DFT results

## 4H-CSi [P6<sub>3</sub>mc], B interstitial defect (B<sub>i</sub>), 4H polytype, charge +1
PBEsol (partly with r2SCAN force constants) + T-matrix results
remark: not checked against measurements; the defect's scattering is probably a little low; a weak resonance can come from the cell's size; from a small supercell, whose images affect the defect strongly
phonon-scattering resonance frequency f<sub>res</sub>: 6.6 THz

## (101) surface of α-cristobalite SiO<sub>2</sub> with a single-silanol density of 4.9 nm⁻², surface O atom (bonded to Si, and to Sn of the adsorbate; 0.4 Å below the adsorbate-free surface's top heavy atom) beside the adsorbed product of the step O-Sn(NMe2)3* + H2O → O-Sn(NMe2)2(OH)* + HNMe2 (earlier: Sn(NMe2)4 binds at O-H and loses NMe2 as HNMe2), coverage 0.61 per nm²
HSE06 ΔSCF on r2SCAN+rVV10 geometries results
remark: its lab check passed, but had no case like this; the product may have lower forms
O 1s BE (vs. E<sub>vac</sub> of the adsorbate-free surface, one-point calibration to experiment): 536.92 eV
O 1s binding energy shift relative to the substrate peak: -1.03 eV

## a-In–Ga–Zn–O with cation ratio In:Ga:Zn = 5:1:6, O atom (bonded to 1 In and 3 Zn at 1.88 to 2.19 Å), defect-free, quenched sample 4
r2SCAN with semicore states results
remark: such values missed their lab check; a learned potential made the glass
NQCC C_Q for ¹⁷O: -2.80 MHz

## Mo solute at the Ru(0001)∥bcc-Ta(110) CSL interface, one solute atom per 0.76 nm², matched at 6:5 surface cells, rotated by 19.5°, Ta strained by 0.2% and -1.8%
GGA-PBEsol results
remark: not checked against measurements; an idealized interface, with no sites tried inside the Ta
energy change on moving the solute from a substitutional site in bulk Ru to the most stable segregation site: -0.11 eV